We ran LDA+U on monoclinic O$_8$Ti$_3$Zr (P2) and found that its calculated largest energy gap near the Fermi level is 3.167 eV and its calculated energy separation between the highest filled and lowest empty states is 3.167 eV.
We ran PBE on the (110) surface plane of cubic FeRu$_2$Sn (Fm-3m) (6.5 Å film) and found that its calculated VBM–CBM gap is 0.00 eV.
When triclinic Nb$_5$O$_{15}$Ta (P1) is calculated with r2SCAN+D3(BJ)-ATM (remark: doubtful: it includes the strain energy of another functional's geometry), the ΔE$_{mix}$ vs. Cm Ta$_2$O$_5$ and Cm Nb$_2$O$_5$ is -2.079 meV/atom.
We ran LDA on hexagonal CuS$_3$Sc$_2$Se (P-6m2) and found that its electronic DOS in a window of about ±0.4 eV centered on the Fermi energy is 0.326 states/eV per atom and its maximum local spin moment is 0.000 μ_B.
When the (100) surface of NaGeNO (Pca21) (8.4 Å film) is calculated with PBE (remark: doubtful: it includes the strain energy of another functional's geometry), the surface energy per unit area is 0.97 J/m^2.
We ran PBE on the (11-20) surface of 1H-CaAlSi (P-6m2) (12.6 Å film) and found that its surface energy per unit area is 0.97 J/m^2.
When the (110) surface plane of orthorhombic lithium metagermanate (Cmc2$_1$) (14.3 Å film) is calculated with RPBE, the VBM depth below vacuum is 5.55 eV.
When a freestanding sheet of trigonal SSeZr (P3m1) (5 layers) is calculated with LDA (remark: doubtful), the conduction band minimum below the vacuum level is 5.46 eV.
When a sheet of HfSSe (P-3m1) (3 layers) is calculated with PBE+D3(BJ), the cleavage energy is 0.45 J/m^2.
We ran HSE06@PBE on the (11-20) surface of wurtzite BP (P63mc) (11.2 Å film) and found that its VBM depth below vacuum is 5.77 eV.
We ran vdW-DF-cx on monoclinic Al$_2$InNi (P2/m) and found that its average volume per atom is 16.6 A^3/atom.
When a Sc atom occupying a Zr lattice site (Sc$_{Zr}$) (site 2 of 2) in monoclinic C$_4$MoZr$_3$ (C2/m) (16.7% Sc) is calculated with PBEsol, the electronic DOS in a window of about ±0.4 eV centered on the Fermi energy is 0.294 states/eV per atom.
We ran r2SCAN on the (10-11) surface plane of AlB2-type scandium diboride (10.7 Å film) and found that its electronic DOS in a window of about ±0.2 eV centered on the Fermi energy is 0.315 states/eV per atom.
We ran PBEsol on monoclinic Ca$_5$La$_3$Sr$_6$ (Pm) and found that its average distance between Ca and its 12 nearest neighbours is 3.911 Å and its average distance between La and its 12 nearest neighbours is 3.927 Å.
When a neutral Al vacancy (next to 4 As) in Al3Ga2P3As2 (Cm) (30-atom cell) is calculated with LDA (remark: doubtful), the calculated largest energy gap near the Fermi level is 0.590 eV.
We ran PBE on corundum-type indium sulfide and found that its Voigt–Reuss–Hill shear modulus is 22.69 GPa, its Young's modulus (Voigt–Reuss–Hill average) is 61.52 GPa, its elastic stiffness coefficient c$_{11}$ is 113.0 GPa, its elastic stiffness coefficient c$_{12}$ is 64.69 GPa, its elastic stiffness coefficient c$_{13}$ is 45.81 GPa and its elastic stiffness coefficient c$_{33}$ is 103.5 GPa.